LuxGd1−xTaO4 (x = 0.875) (space group P2/c, #13), randomly substituted solid solution by r²SCAN → mixing enthalpy ΔH_mix 1.3 meV per atom, solid-solution interaction parameter W 0.073 eV per shared site, net spin magnetization 0.00 μ_B/atom, density ρ 9.65 g/cm^3, excess volume over the linear Vegard interpolation between end members 0.0 %
TixZr1−xO2 (x = 0.625) (space group Pbca, #61), randomly substituted solid solution by r²SCAN → mixing enthalpy ΔH_mix 22.6 meV per atom, solid-solution interaction parameter W 0.289 eV per shared site, density ρ 4.56 g/cm^3, excess volume over the linear Vegard interpolation between end members 0.1 %
AgGaxAl1−xO2 (x = 0.233) (space group R-3m, #166), randomly substituted solid solution by r²SCAN → mixing enthalpy ΔH_mix 3.6 meV per atom, solid-solution interaction parameter W 0.080 eV per shared site, density ρ 6.54 g/cm^3, excess volume over the linear Vegard interpolation between end members 0.0 %
LaAuGe0.5Sn0.5 (space group P63mc), random alloy by r²SCAN → mixing enthalpy ΔH_mix 11.7 meV per atom, solid-solution interaction parameter W 0.140 eV per shared site, density ρ 9.47 g/cm^3, excess volume over the linear Vegard interpolation between end members 0.3 %
Cu2ZnGe0.5Sn0.5S4 (space group I-42m), random alloy by r²SCAN → mixing enthalpy ΔH_mix 2.4 meV per atom, solid-solution interaction parameter W 0.077 eV per shared site, density ρ 4.51 g/cm^3, excess volume over the linear Vegard interpolation between end members 0.0 %
Ni1.5Pd1.5B (space group Pnma, #62), randomly substituted solid solution by r²SCAN → mixing enthalpy ΔH_mix 81.7 meV per atom, solid-solution interaction parameter W 0.436 eV per shared site, density ρ 9.74 g/cm^3, excess volume over the linear Vegard interpolation between end members 1.6 %
(TixCr1−x)2AlC (x = 0.25) (space group P6_3/mmc, #194), randomly substituted solid solution by r²SCAN → mixing enthalpy ΔH_mix 24.7 meV per atom, solid-solution interaction parameter W 0.264 eV per shared site, density ρ 4.95 g/cm^3, excess volume over the linear Vegard interpolation between end members -0.4 %
GdVxTi1−xO3 (x = 0.875) (space group Pnma, #62), randomly substituted solid solution by r2SCAN+U → mixing enthalpy ΔH_mix -4.4 meV per atom, solid-solution interaction parameter W -0.202 eV per shared site, net spin magnetization 1.03 μ_B/atom, density ρ 7.35 g/cm^3, excess volume over the linear Vegard interpolation between end members -0.1 %
CaxCe1−xRh2 (x = 0.25) (space group Fd-3m, #227), randomly substituted solid solution by r²SCAN → mixing enthalpy ΔH_mix -12.0 meV per atom, solid-solution interaction parameter W -0.192 eV per shared site, net spin magnetization 0.16 μ_B/atom, density ρ 9.94 g/cm^3, excess volume over the linear Vegard interpolation between end members -0.1 %
Cu2Zn0.75Mn0.25SiS4 (space group Pmn2_1, #31), randomly substituted solid solution by r²SCAN → mixing enthalpy ΔH_mix 0.4 meV per atom, solid-solution interaction parameter W 0.018 eV per shared site, net spin magnetization 0.00 μ_B/atom, density ρ 3.99 g/cm^3, excess volume over the linear Vegard interpolation between end members 0.0 %
Hf0.857Cr0.143Se2 (space group P-3m1), random alloy by r2SCAN+rVV10 → mixing enthalpy ΔH_mix 13.3 meV per atom, solid-solution interaction parameter W 0.326 eV per shared site, net spin magnetization 0.13 μ_B/atom, density ρ 7.21 g/cm^3, excess volume over the linear Vegard interpolation between end members -0.1 %
GdxBi1−xVO4 (x = 0.875) (space group I4_1/amd, #141), randomly substituted solid solution by r²SCAN → mixing enthalpy ΔH_mix 0.6 meV per atom, solid-solution interaction parameter W 0.034 eV per shared site, density ρ 5.58 g/cm^3, excess volume over the linear Vegard interpolation between end members 0.0 %